{"formula": "ScRu", "sg": "Imma, No. 74", "xc": "r²SCAN", "reflectivity (450 nm) [%]": 52, "reflectivity (550 nm) [%]": 54, "reflectivity (633 nm) [%]": 55, "reflectivity (650 nm) [%]": 56}
{"formula": "Ca2Pd7Al12", "sg": "P-6, No. 174", "xc": "r²SCAN", "reflectivity (450 nm) [%]": 48, "reflectivity (550 nm) [%]": 54, "reflectivity (633 nm) [%]": 58, "reflectivity (650 nm) [%]": 59}
{"formula": "Ba3YBi2O9", "sg": "P-3m1, No. 164", "xc": "r²SCAN", "reflectivity (450 nm) [%]": 18, "reflectivity (550 nm) [%]": 15, "reflectivity (633 nm) [%]": 13, "reflectivity (650 nm) [%]": 13}
{"formula": "ScNbW4", "sg": "F-43m, No. 216", "xc": "r²SCAN", "reflectivity (450 nm) [%]": 60, "reflectivity (550 nm) [%]": 61, "reflectivity (633 nm) [%]": 58, "reflectivity (650 nm) [%]": 59}